DFT results

Calculations on a (10-10)-oriented surface of Al<sub>3</sub>Ni<sub>2</sub>Y in P6/mmm (outermost layer a half layer of Al, subsurface Ni) with DFT (r2SCAN) yield a work function of 4.30 eV.

With DFT (r2SCAN), we obtain for a (10-14)-oriented surface of rhombohedral LaNiO<sub>3</sub> (outermost layer O, subsurface LaNiO) a work function of 5.64 eV.

With DFT (r2SCAN), we obtain for a (10-11)-oriented surface of CGaTaTi in P6<sub>3</sub>mc (outermost layer Ga, subsurface Ta and C) a work function of 4.22 eV.

With DFT (r2SCAN), we obtain for a (0001)-oriented surface of CNb<sub>10</sub>Si<sub>6</sub> in P-31m (outermost layer Nb<sub>3</sub>Si<sub>3</sub>, subsurface Nb<sub>2</sub>C) a work function of 4.29 eV.

With DFT (r2SCAN), we obtain for a (001)-oriented surface of C<sub>2</sub>NO<sub>3</sub>Zr<sub>6</sub> in C2/m (outermost layer 3 O, subsurface 3 Zr) a work function of 5.05 eV.

Calculations on a (100)-oriented surface of AlCuNi<sub>2</sub> in P4/mmm (outermost layer NiCu, subsurface NiAl) with DFT (r2SCAN) yield a work function of 4.67 eV.

With DFT (r2SCAN), we obtain for a (103)-oriented surface of BaP<sub>2</sub>Rh<sub>2</sub> in I4/mmm (outermost layer Rh, subsurface P) a work function of 3.64 eV.

With DFT (r2SCAN), we obtain for a (010)-oriented surface of Rh<sub>3</sub>Y<sub>4</sub>Zn in Pmmm (outermost layer Y<sub>2</sub>RhZn, subsurface Y<sub>2</sub>Rh<sub>2</sub>) a work function of 3.31 eV.

With DFT (r2SCAN), we obtain for a (0001)-oriented surface of C14 Ru<sub>2</sub>Sc (outermost layer Ru, subsurface Sc) a work function of 3.16 eV.

With DFT (r2SCAN), we obtain for a (010)-oriented surface of BCo<sub>2</sub>Ta in P2<sub>1</sub>/c (outermost layer 2 Co, subsurface TaB) a work function of 4.33 eV.

With DFT (r2SCAN), we obtain for a (100)-oriented surface of AuCaGa<sub>6</sub> in P4/mmm (outermost layer CaAuGa<sub>2</sub>, subsurface 4 Ga) a work function of 3.99 eV.

Calculations on a (111)-oriented surface of Fe<sub>13</sub>Ge<sub>3</sub> in Pm-3m (outermost layer Fe (out of 4 Fe), subsurface 3 Fe (out of 4 Fe) and FeGe<sub>3</sub>) with DFT (r2SCAN) yield a work function of 3.92 eV.

Calculations on a (101)-oriented surface of AsO<sub>4</sub>Rh in I4<sub>1</sub>md (outermost layer a half layer of As, subsurface O) with DFT (r2SCAN) yield a work function of 6.26 eV.

With DFT (r2SCAN), we obtain for a (210)-oriented surface of B<sub>2</sub>GaRh<sub>5</sub>Sc<sub>2</sub> in P4/mbm (outermost layer Sc, subsurface Rh (out of Rh<sub>3</sub>Ga) and Sc) a work function of 4.27 eV.

Calculations on a (100)-oriented surface of C<sub>3</sub>Cr<sub>2</sub>Sm<sub>2</sub> in C2/m (outermost layer Sm, subsurface Cr) with DFT (r2SCAN) yield a work function of 3.24 eV.

With DFT (r2SCAN), we obtain for a (110)-oriented surface of Mn<sub>7</sub>Pd<sub>9</sub> in I4/mmm (outermost layer Mn<sub>3</sub>Pd, subsurface 4 Pd) a work function of 3.78 eV.

Calculations on a (100)-oriented surface of GeSi<sub>3</sub> in P-4m2 (outermost layer 2 Si, subsurface GeSi) with DFT (r2SCAN) yield a work function of 5.14 eV.

Calculations on a (010)-oriented surface of Ag<sub>2</sub>CdSSnTe<sub>3</sub> in Cm (outermost layer CdSnTeS, subsurface Ag) with r²SCAN+rVV10 yield a work function of 5.26 eV.

Calculations on a (101)-oriented surface of Ge<sub>2</sub>Ni<sub>2</sub>Sr in I4/mmm (outermost layer a half layer of Sr, subsurface Ni) with DFT (r2SCAN) yield a work function of 2.50 eV.

With DFT (r2SCAN), we obtain for the (101) surface of PrFeGe3 in I4mm (ending in Pr over Ge) a work function of 2.55 eV.

Calculations on a (0001)-oriented surface of Al<sub>5</sub>Co<sub>2</sub> in P6<sub>3</sub>/mmc (outermost layer 3 Al, subsurface Co<sub>4</sub>Al<sub>3</sub>) with DFT (r2SCAN) yield a work function of 3.81 eV.

Calculations on a (110)-oriented surface of Ga<sub>2</sub>MgSc<sub>2</sub> in P4/mbm (outermost layer a half layer of Mg, subsurface Sc) with DFT (r2SCAN) yield a work function of 3.60 eV.

With DFT (r2SCAN), we obtain for the tetragonal DyPd₂Si₂ (001) surface in I4/mmm (outermost layer half a plane of Si, subsurface Dy) a work function of 4.31 eV.

With r²SCAN+rVV10, we obtain for a (10-1)-oriented surface of As<sub>4</sub>HfLa<sub>2</sub>Y in P2/m (outermost layer LaHfAs<sub>2</sub>, subsurface As) a work function of 3.47 eV.